* YSc₃ (Cmcm): DFT-r2SCAN Y magnetic moment 0.24 μB